## clean NiSi(010) (Pnma setting, b the shortest axis), surface Si atom (bonded to 4 Ni and Si, and to C of the adsorbate; level with the adsorbate-free surface's top heavy atom; one of 2 alike) beside reacted hexafluorobutadiene (split into C4F5 (on Ni and Si) and F (on Si)), coverage 0.89 × 10¹⁴ cm⁻²
r²SCAN+rVV10 results
remark: the thin slab distorts; the surface is metastable, as it has a lower form; other products may be lower
shortest bond length Si-Ni: 2.30 Å
longest bond length Si-Ni: 2.36 Å
bond length Si-Si: 2.54 Å
bond length Si-C (to the adsorbate): 1.98 Å